Calculated properties

BaZn$_2$As$_2$ in P-3m1, no. 164; r2SCAN; magnetic moment per atom: 0.00 μB per atom
Mg$_2$CdTe$_3$(010) in Cmc2$_1$, no. 36; r2SCAN; γ$_{surf}$: 0.31 J m⁻²
ordered Mg$_{0.25}$Hg$_{0.75}$Te in P-43m, no. 215, interstitial Ni; r2SCAN+rVV10; ΔV$_{rel}$(Ni_i): 11.3 Å³; Δμ$_{tot}$ of the cell upon incorporation of a single Ni atom: 0.07 Bohr magnetons
HfCoSn in P-62m, interstitial H; r2SCAN; binding energy (BE) of one additional H atom: 0.35 eV; ΔV$_{rel}$(H_i): -0.1 Å³; Δμ$_{tot}$ of the cell upon incorporation of a single H atom: 0.00 Bohr magnetons
LiNiAsO$_4$ in Pnma, no. 62; r2SCAN; bulk modulus B$_0$: 103 GPa
Cu$_4$FeSe$_4$(103) in I-42m, no. 121; r2SCAN; γ$_{surf}$: 0.45 J m⁻²
MnFe$_4$SiB$_2$(001) in I4/mcm, no. 140; r2SCAN; work function Φ: 4.70 eV
Ti$_2$N in Cmcm, no. 63; r2SCAN; magnetic moment per atom: 0.00 μB per atom
Cs$_3$MgF$_5$ in I4/mcm, no. 140; r2SCAN; elongation of the equilibrium crystal habit: 1.11; equilibrium crystal shape (ECS) flatness: 1; Wulff area ratio A$_{hkl}$/A$_{total}$ for the dominant form: 37 %; area-weighted mean surface energy from the Wulff construction: 0.27 J m⁻²; energy of formation of a 5 nm nanocrystal: -3.139 eV/atom; equilibrium morphology sphericity: 0.94
Zr$_2$TiN in Immm, no. 71, neutral vacant N site, N-rich growth conditions; r2SCAN; formation enthalpy: 4.86 eV
ordered Mg$_{0.5}$Zn$_{0.5}$O in Pmc2$_1$, no. 26; r2SCAN+rVV10; bulk modulus B$_0$: 139 GPa
Ag2MgSiS4 in Pc, (010) surface, slab: large; the study of adsorption in HSE06+D4 (starting from r2SCAN's structures) (remark: at this coverage); H adsorption energy (HSE06+D4): 1.42 eV